Within DFT (r2SCAN), CsTl₂TaO₄ (space group Imm2, no. 44) is found to have a calculated min. direct gap (incl. SOC) of 3.33 eV.

Within r2SCAN+rVV10, K3IrCl6 (space group P21/c) is found to have a calculated min. direct gap (incl. SOC) of 2.11 eV.

SrI₂·6H₂O (space group P321, no. 150) was studied in r2SCAN+rVV10, where its calculated min. direct gap (incl. SOC) equals 3.71 eV.

ordered Cs₀.₅Li₀.₅BiSe₂ (space group Cmcm, no. 63) was studied in r2SCAN+rVV10, where its calculated min. direct gap (incl. SOC) equals 0.28 eV.

Within r2SCAN+rVV10, Rb2CaThS4 (space group P2/m) is found to have a calculated min. direct gap (incl. SOC) of 2.71 eV.

K₂PdTe₂ (space group Immm, no. 71) was studied in r2SCAN+rVV10, where its calculated min. direct gap (incl. SOC) equals 1.26 eV.

ordered Ta₀.₅Nb₀.₅ON (space group C2/m, no. 12) was studied in DFT (r2SCAN), where its calculated min. direct gap (incl. SOC) equals 2.39 eV.

Sr₂TeF₂ (space group I4/mmm, no. 139) was studied in DFT (r2SCAN), where its calculated min. direct gap (incl. SOC) equals 2.82 eV.